First-principles data

dielectric-dependent PBE0 predicts that amorphous Ba0.8Ge0.2O1.2 on GaSb (remark: a learned potential made the glass; this method failed its lab check) has a calculated energy gap of the insulator of 4.671 eV.

dielectric-dependent PBE0 gives amorphous ZrxHf1−xO2 (x = 0.6) on top of GaP (remark: a learned potential made the glass; this method failed its lab check) a calculated energy gap of the insulator of 5.634 eV.

dielectric-dependent PBE0 gives amorphous Ta0.6Ga0.4O2.1 on top of Si (remark: a learned potential made the glass; this method failed its lab check) a calculated energy gap of the insulator of 6.057 eV.

dielectric-dependent PBE0 predicts that amorphous Al0.8Lu0.2O1.5 on GaN (remark: a learned potential made the glass) has a calculated energy gap of the insulator of 6.896 eV.

dielectric-dependent PBE0 predicts that amorphous Al0.6Ge0.4O1.7 on top of GaN (remark: a learned potential made the glass) has a calculated energy gap of the insulator of 6.772 eV.

dielectric-dependent PBE0 predicts that amorphous Zr0.6Hf0.4O2 on Si (remark: a learned potential made the glass; this method failed its lab check) has a calculated energy gap of the insulator of 5.633 eV.

dielectric-dependent PBE0 predicts that amorphous Si2Tm2O7 on top of 4H-SiC (remark: a learned potential made the glass; 4f levels left out) has a calculated energy gap of the insulator of 7.297 eV.

dielectric-dependent PBE0 predicts that amorphous Nb0.6Ta0.4O2.5 on top of 4H-SiC (remark: a learned potential made the glass) has a calculated energy gap of the insulator of 5.056 eV.

dielectric-dependent PBE0 gives amorphous Ga0.7Zr0.3O1.65 on top of Ge (remark: a learned potential made the glass; this method failed its lab check) a calculated energy gap of the insulator of 5.301 eV.

dielectric-dependent PBE0 predicts that amorphous Pr0.7Al0.3O1.5 on top of GaN (remark: a learned potential made the glass; 4f levels left out) has a calculated energy gap of the insulator of 5.345 eV.

dielectric-dependent PBE0 predicts that amorphous PO2.14N0.24 on top of GaN (remark: a learned potential made the glass) has a calculated energy gap of the insulator of 8.677 eV.

dielectric-dependent PBE0 predicts that amorphous La0.9Sr0.1O1.45 on top of Si (remark: a learned potential made the glass; this method failed its lab check) has a calculated energy gap of the insulator of 4.708 eV.